At the HSE06+D3(BJ) level, monoclinic ordered In₀.₅Ga₀.₅I₃ (C2) (on the lattice of InGaAt6) shows a calculated smallest direct gap of 2.286 eV.
According to GGA-PBEsol, tetragonal AuSbO₄ (I4̄) has a calculated smallest direct gap of 1.961 eV.
Experiment gives MgSiO3 (enstatite, Pbca) a band gap of 8.8 eV (300 K, normal-incidence specular reflectance). According to GGA-PBEsol, magnesium metasilicate perovskite has a calculated smallest direct gap of 5.890 eV.
At the r²SCAN level, monoclinic Ag₂Au₂SnPbO₄ (C2) (+1% biaxial strain in the (001) plane) shows a calculated smallest direct gap of 1.280 eV.
At the HSE12 level, GeSiC (Imm2) (-1.5% uniaxial strain along [100]) (remark: doubtful) shows a calculated smallest direct gap of 0.428 eV.
In experiments on MgO (rock-salt, Fm-3m), the band gap is 7.8 eV (approximate). At the HSE level, h-magnesium oxide (P6₃/mmc) shows a calculated smallest direct gap of 5.073 eV.
At the CAM-B3LYP+SOC level, monoclinic KLaTi₂O₆ (C2/m) (-2% uniaxial strain along [010]) shows a calculated smallest direct gap of 8.179 eV.
At the rVV10 level, triclinic C₅H₃ClN₂O₂ (P1) (at 4 GPa) shows a calculated smallest direct gap of 2.343 eV.
At the DFT-LDA level, rhombohedral ordered Mg₀.₂Cd₀.₈Se (R3m) shows a calculated smallest direct gap of 0.513 eV.
According to PBEsol0, Ag2Sc2S3Se (C2) (-1% biaxial strain in the (001) plane) has a calculated smallest direct gap of 3.724 eV.
According to RS-DDH, orthorhombic Rb₂K₃NaO₂Te (Pmm2) has a calculated smallest direct gap of 2.658 eV.
According to HSE, rhombohedral NaAlS₂ (R3̄m) has a calculated smallest direct gap of 4.088 eV.
At the HSE level, orthorhombic cesium nitrate (Pmmn) (+2% biaxial strain in the (100) plane) shows a calculated smallest direct gap of 5.210 eV.
At the DFT-LDA level, rhombohedral Li₂CdSnBr₆ (R3) shows a calculated smallest direct gap of 2.475 eV.
At the HSE level, tetragonal silver tungsten sulfide (I4̄2m) (+2% uniaxial strain along [100]) shows a calculated smallest direct gap of 2.490 eV.
According to HSE, rhombohedral zinc silicon nitride (R3̄m) has a calculated smallest direct gap of 4.322 eV.
According to DD-RSH-CAM, monoclinic HfZrTiS₆ (Cm) (+2.4% uniaxial strain along [010], other dimensions held) has a calculated smallest direct gap of 1.609 eV.
Experimentally, unstrained BaF2 (fluorite, Fm-3m) has a smallest direct gap of 11.0 eV (single crystal, Γ15-Γ1 interband transition, above exciton peak, reflection spectra). According to HSE, cubic BaF2 (Fm-3m) (+1.6% biaxial strain in the (110) plane, other dimensions held) has a calculated smallest direct gap of 8.715 eV.
According to DD-RSH-CAM+SOC, triclinic Cs₃RbAs₄H₄ (P1) has a calculated smallest direct gap of 2.148 eV.
At the evGW0@r²SCAN level, orthorhombic Au₂GeSSe₂ (Cmc2₁) shows a calculated smallest direct gap of 2.053 eV.
At the HSE level, Sr4HfPbO8 (P2/m) (+4.5% shear strain between [001] and [010]) shows a calculated smallest direct gap of 3.493 eV, an energy relative to the unstrained cell of 6.297 meV/atom and a shear stress of 2.953 GPa.
According to r²SCAN, rhombohedral LaInTe₂ (R3m) (-1% uniaxial strain along [11-20]) has a calculated smallest direct gap of 1.704 eV.
According to HSE, rhombohedral potassium azide (R3̄m) has a calculated smallest direct gap of 5.657 eV.
At the LAK level, tetragonal Li₂BaSbP (I4mm) shows a calculated smallest direct gap of 0.779 eV.